{"formula": "HfO2", "sg": "Pca21", "case": "Mg on Hf's site next to Ta on Hf's site, charge -2, spin 1/2, about C1 symmetry, nucleus: Hf with 7 O at 1.98 to 2.27 Å, 3.88 Å from the atom with the most spin", "xc": "PBEsol on HSE06 geometries", "remark": "the electron may be partly the host's own", "net spin on the atom (in its Voronoi cell) [electrons]": 0.007}
{"formula": "4H-SiC", "sg": "P6_3mc", "case": "Rh at an interstitial site (Rh(i)), 4H polytype, charge 0, spin 1/2, about C1 symmetry, nucleus: Si with 4 C at 1.78 to 1.89 Å, 5.3 Å from the atom with the most spin", "xc": "DD-PBE0 on HSE06 geometries", "net spin on the atom (in its Voronoi cell) [electrons]": 0.011}